First-principles data

r2SCAN meta-GGA gives the point defect Ge_In in cubic ZrPtPdIn (F-43m) (1 in 8) a density of states within about 0.4 eV of the Fermi energy of 0.514 states/eV per atom. r2SCAN meta-GGA gives the point defect Br_Se (next to 2 Au and 1 Mn) in monoclinic MnAuSe4 (P2/m) (6.25% Br) a density of states within about 0.4 eV of the Fermi energy of 0.407 states/eV per atom, a spin polarisation near the Fermi level of -3.08 %, a net spin magnetisation per cell of 10.12 μ_B and a largest atomic spin magnetic moment of 3.127 μ_B. HSE06 hybrid DFT gives the neutral point defect v_Y in tetragonal LaYBi (P4/nmm) (24-atom cell) a density of states within about 0.4 eV of the Fermi energy of 0.692 states/eV per atom. DFT-LDA predicts that the point defect Bi_Te (site 3 of 3) in trigonal TiPt2Se3Te3 (P3m1) (1 in 12) has a density of states within about 0.4 eV of the Fermi energy of 0.549 states/eV per atom, a spin polarisation near the Fermi level of 12.20 %, a net spin magnetisation per cell of 1.002 μ_B and a largest atomic spin magnetic moment of 0.209 μ_B. r²SCAN+rVV10 predicts that the neutral point defect v_Mn in tetragonal MnRhAsO (P4/nmm) (32-atom cell) has a density of states within about 0.4 eV of the Fermi energy of 0.191 states/eV per atom, a spin polarisation near the Fermi level of 29.43 %, a net spin magnetisation per cell of 5.416 μ_B and a largest atomic spin magnetic moment of 4.148 μ_B. HSE03 predicts that the neutral point defect v_Hf in monoclinic HfPd5Cu2 (C2/m) (32-atom cell) has a density of states within about 0.4 eV of the Fermi energy of 0.357 states/eV per atom. DFT (PBEsol) gives the point defect Lu_Y in tetragonal Y2RuNi (P4/mmm) (1 in 16) a density of states within about 0.4 eV of the Fermi energy of 0.465 states/eV per atom. r2SCAN meta-GGA predicts that the neutral point defect v_Nb in cubic TiNbCo6 (Fm-3m) (32-atom cell) has a density of states within about 0.4 eV of the Fermi energy of 0.774 states/eV per atom, a spin polarisation near the Fermi level of -83.71 %, a net spin magnetisation per cell of 22.94 μ_B and a largest atomic spin magnetic moment of 1.501 μ_B. HSEsol predicts that trigonal CoPdSb2 (P-3m1) has a density of states within about 0.4 eV of the Fermi energy of 0.432 states/eV per atom. r²SCAN+D3(BJ)-ATM predicts that a neutral Ag-on-Zn antisite (site 3 of 3) in Ca2AgZn4Ge3 (P-4m2) (30-atom cell) has a density of states within about 0.4 eV of the Fermi energy of 0.256 states/eV per atom. HSE06 hybrid DFT gives the point defect W_Ta (16-fold site) in rhombohedral Ta3Nb3Co7 (R3m) (1 in 12) a density of states within about 0.4 eV of the Fermi energy of 0.666 states/eV per atom. DFT-LDA predicts that rhombohedral Sc3Rh4Zn (R-3m) (remark: doubtful: the k-mesh, or the interpolation on it, may be too coarse) has a density of states within about 0.4 eV of the Fermi energy of 0.327 states/eV per atom. DFT (PBEsol) gives tetragonal NbIr8 (I4/mmm) a density of states within about 0.4 eV of the Fermi energy of 0.896 states/eV per atom. HSE03 predicts that the neutral point defect Pt_Pd in cubic MgPt6Pd (Fm-3m) (32-atom cell) has a density of states within about 0.4 eV of the Fermi energy of 0.805 states/eV per atom. rev-vdW-DF2 gives Cs3PtO4 (I4/mmm) a density of states within about 0.4 eV of the Fermi energy of 0.952 states/eV per atom. HSE12s gives the point defect Cu_Ni in tetragonal ScPd2Ni (P4/mmm) (25% Cu) a density of states within about 0.4 eV of the Fermi energy of 0.120 states/eV per atom, a spin polarisation near the Fermi level of -12.43 %, a net spin magnetisation per cell of 1.996 μ_B and a largest atomic spin magnetic moment of 1.025 μ_B.